DFT results

osmium in P63/mmc, hexagonal, freestanding nanowire (growth direction [0001], diameter 1.24 nm), 37-atom repeat unit by RPBE on rescaled r2SCAN geometries (remark: functionals differ widely on its moments) → largest atomic magnetic moment 0.45 μB, lowest atomic magnetic moment (negative if opposed to the largest) -0.34 μB, net sum of the atomic magnetic moments (per 37-atom cell) 1.41 μB
elemental silver in Fm-3m, cubic, Pb_Ag at the ISF on the (111) plane, bulk site taken as the zero of energy by RPBE on rescaled r2SCAN geometries (VASP) (remark: not checked against measurements) → site energy (1.2 Å from the fault's middle, in hexagonal stacking) -0.021 eV, site energy (3.6 Å from the fault's middle, in cubic stacking) -0.003 eV
the gas-phase reaction Cu(hfac)2(NH2Me) → Cu(hfac)2 + MeNH2, hfac: hexafluoroacetylacetonato by a collision-limit estimate on r2SCAN-D4//PBE0-D3(BJ) (remark: not checked against measurements) → log10 of an upper bound on the high-pressure rate constant in s⁻¹ (200 °C) 9.7, log10 of an upper bound on the high-pressure rate constant in s⁻¹ (300 °C) 11.1, log10 of an upper bound on the high-pressure rate constant in s⁻¹ (400 °C) 12.0
α-cristobalite SiO2(101) with 4.9 single silanols per nm², Cl atom (bonded to Hf; accepting an H bond from O; Cl-Hf 2.37 Å; one of 2 alike) of intact adsorbed HfCl4, coverage 0.61 per nm² by PBEsol ΔSCF on r2SCAN+rVV10 geometries (remark: not checked against measurements) → core-level Cl 2p3/2 binding-energy shift (relative to Cl bonded to Hf in gaseous HfCl4) -1.30 eV
planar-constrained hexagonal h-Al0.75Sc0.25N doped with Hf on 6.25% of cation sites and charge-balanced by 2.08% cation vacancies, 0 GPa, Al32Sc12Hf3N48 quasirandom supercell, single configuration by HSE06 on r2SCAN+rVV10 geometries (remark: this method missed its lab check) → calculated band gap (counting any defect levels) 2.92 eV
cubic yttria in Ia-3, cubic, Ce_Y defect, site 8a, first coordination shell 6 × O, average site–O distance 2.28 Å by DFT-HSE06 (remark: not checked against measurements) → emission width at 300 K (hole capture at charge 0) 0.71 eV
bixbyite In2O3 in Ia-3, Nb on In's site, on the 24d site with 6 O neighbours at a mean 2.19 Å by DD-RSH-CAM + a hydrogenic model with r2SCAN's band mass (remark: less sure for a partly filled d or f shell; the host's gap may be too wide) → transition level above valence band (+2/+1) 3.58 eV, transition level below conduction band (+2/+1) 0.10 eV, transition level above valence band (+1/0) 3.65 eV, transition level below conduction band (+1/0) 0.03 eV
regular Hf-O bond near the interface of HfO2/nitrided SiO2 on Si(001), 1.1 Å into the amorphous SiO2 from interface 2, the first interface of SiO2 with HfO2, total charge 0, reaction: Hf-O + H2O → Hf-OH + H-O by r2SCAN + harmonic transition-state theory (remark: one path at one site in one model; no saddle lies above both ends; only H's modes are counted, with one too many at the saddle; no tunnelling; not checked against measurements) → kinetic isotope effect on the forward rate, hydrogen over deuterium (at 125 °C) 1.1, kinetic isotope effect on the forward rate, hydrogen over deuterium (at 400 °C) 1.0
beta-yttrium trialuminide in R-3m, rhombohedral, r2SCAN-optimized geometry by r2SCAN + SOC → product ρλ of resistivity and mean free path (constant mean free path, along a) 19.8 ×10⁻¹⁶ Ω m², product ρλ of resistivity and mean free path (constant mean free path, along c) 17.9 ×10⁻¹⁶ Ω m², product ρλ of resistivity and mean free path (constant mean free path, from the conductivity's mean over directions) 19.1 ×10⁻¹⁶ Ω m²
3-layer stack of α-In2Se3 (fourfold side down) in AbBcA CbBaC AbBcA stacking, stacking listed bottom to top, anions in uppercase by rev-vdW-DF2 with spin-orbit coupling (remark: not checked against measurements; rough, as the gap is nearly or fully closed) → valence band maximum relative to the vacuum above (at 0.30 of the way from Γ to M) -6.456 eV, share of the valence band maximum on layer 1 from the bottom 0.00 %, share of the valence band maximum on layer 2 from the bottom 0.00 %, share of the valence band maximum on layer 3 from the bottom 100 %, conduction band minimum relative to the vacuum above (at 0.15 of the way from Γ to K) -6.518 eV, share of the conduction band minimum on layer 1 from the bottom 34 %
diamond cubic silicon, Pt_Si–As_Si, charge 0, spin 1/2, about Cs symmetry, nucleus: Si with 3 Si at 2.34 to 2.36 Å and 1 As at 2.38 Å, 3.88 Å from the atom with the most spin, mean of 2 alike by PBEsol on HSE06 geometries → net spin on the atom (in its Voronoi cell) 0.016 electrons
layered hexagonal (held flat) GaN with Ca on 4.17% of the cation sites and Nb on 2.08% of the cation sites, stress-free, one quasi-random Ga45Ca2NbN48 cell by DFT-r2SCAN (remark: not checked against measurements) → energy relative to the wurtzite phase 431.2 meV per formula unit
BHBr2/Mo(110) adsorption system by optB88-vdW//rev-vdW-DF2 (remark: the same calculation in rev-vdW-DF2 missed its lab check on binding energies; some starts fell apart, so it may be short-lived) → harmonic free energy of adsorption at 10 Pa (200 °C) -1.40 eV, harmonic free energy of adsorption at 10 Pa (300 °C) -1.13 eV, harmonic free energy of adsorption at 10 Pa (400 °C) -0.87 eV
amorphous In-Ga-Zn oxide (In:Ga:Zn = 3:1:2), O atom (bonded to 2 In and 2 Zn at 1.92 to 2.23 Å), defect-free, quenched sample 2 by DFT-r2SCAN (remark: such values missed their lab check; a learned potential made the glass) → quadrupole coupling C_Q of ¹⁷O -1.77 MHz, field-gradient asymmetry η 0.40
electron-impact ion-pair formation of Pt⁺ and I⁻ from gas-phase PtI by CCSD(T)//ωB97X-D3(BJ) (remark: not checked against measurements) → thermochemical threshold energy at 0 K 8.41 eV
CF3C(O)CCOH/Ir(211) adsorption system by rev-vdW-DF2 (remark: this method missed its lab check) → adsorption energy (negative if bound) -4.36 eV, formation energy (against H2O(g), CH4(g), HF(g) and H2(g)) 5.85 eV
gas-phase dissociative electron attachment e⁻ + HfCl(OMe) → HfCl + OCH3⁻ by CCSD(T)//ωB97X-D3(BJ) (remark: not checked against measurements; the spin-orbit correction may lower a closed shell slightly too much) → thermochemical threshold energy at 0 K 3.91 eV
NH2- and NH-covered beta-phase Si3N4(0001) (6.0 and 6.0 per nm², respectively), reacted F2 (split into FH2N (with NH2 from the slab, with no bond to the surface) and F (on Si)), 0.67 nm⁻² coverage by r2SCAN on r2SCAN+rVV10 geometries (remark: other products may be lower) → shift of the vacuum level by the adsorbate (relative to the adsorbate-free surface) 0.63 eV
wurtzite AlN co-doped with Ca (4.17% of cation sites) and V (2.08% of cation sites), unstressed single-domain crystal, disorder represented by a single Al45Ca2VN48 quasirandom cell by DFT-PBEsol (remark: not checked against measurements) → piezoelectric constant e33 1.62 C/m², piezoelectric constant e31 -0.61 C/m², piezoelectric constant e15 -0.34 C/m², piezoelectric constant e31,f of a clamped film -1.19 C/m²
amorphous In-Zn-O with In:Zn = 1:1, Zn atom (bonded to 4 O; 3.44 Å from the defect) at interstitial H (charge -1; as a hydroxyl; nearest metals Zn at 2.2 Å, Zn at 2.4 Å, In at 2.6 Å, In at 2.6 Å and In at 2.7 Å) by HSE06 on r2SCAN geometries (remark: such values missed their lab check; a learned potential made the glass; metals trap two of the electrons, and in HSE06 such forms are almost never as stable as charge +1; includes a lasting rearrangement of the glass) → quadrupole coupling C_Q of ⁶⁷Zn 16.3 MHz
polar Pca2_1 Hf0.5Zr0.5O2(001) slab between the Ti faces of two TiN(111) electrodes shorted together, 8 cation planes thick, ordered alloy, rock-salt TiN strained to fit the film, abrupt single-domain model, polarization counted from cubic fluorite, with 1/2 O removed for each outermost cation at its top interface, polarized toward the top interface by PBEsol with a finer k-mesh on r2SCAN+rVV10 geometries (remark: not checked against measurements; the film became distorted at an interface; the reference film became distorted at an interface; includes any change in the interface's reconstruction) → energy change from the stoichiometric interface (relative to O2 at 0 K, uncorrected) 5.28 eV per O removed
host O atom near the interface of a-HfO2 on a-InGaZn4O7, 1.8 Å into the amorphous InGaZn4O7 from interface 1, total charge +1, reaction: O-H → H on another O, sought towards the channel's middle by r2SCAN + transition-state theory with a kT/h prefactor (remark: one path at one site in one model; not checked against measurements) → log10 of the zero-point-corrected forward rate per second (at 125 °C) 10.8, log10 of the zero-point-corrected forward rate per second (at 400 °C) 11.9
free pair of neutral cobalt and copper atoms, lowest potential curve found, separated-atom asymptote set to zero by scalar-relativistic r2SCAN (remark: not checked against measurements) → interaction energy (0.6 Å apart) 631.0 eV, interaction energy (0.7 Å apart) 359.8 eV, interaction energy (0.8 Å apart) 216.8 eV
fcc nickel, Ni-vacancy-assisted migration of Ni-site Pt, path: the lowest for long-range travel by DFT-PBEsol (remark: a rival form or path lies close; the same calculation in RPBE missed its lab check) → lowest principal value of the saddle's elastic dipole less the ground state's orientation average (positive if it expands the crystal) -4.3 eV, middle principal value of the saddle's elastic dipole less the ground state's orientation average (positive if it expands the crystal) 0.3 eV, highest principal value of the saddle's elastic dipole less the ground state's orientation average (positive if it expands the crystal) 8.4 eV